Calculated properties

| formula | symmetry | functional | result |
|---|---|---|---|
| cubic EuMgRuH6 | F-43m, no. 216 | r2SCAN | frequency of the uppermost H NQR line 0.049 MHz |
| cubic CaFe4Sb12 | Im-3, no. 204 | r2SCAN | frequency of the uppermost Sb NQR line 68.7 MHz |
| Rb2KLuI6 | Fm-3m | r2SCAN+rVV10 | frequency of the uppermost I NQR line 62.2 MHz |
| cubic Ba2BiRuO6 | Fm-3m, no. 225 | r2SCAN | frequency of the uppermost O NQR line 1.46 MHz |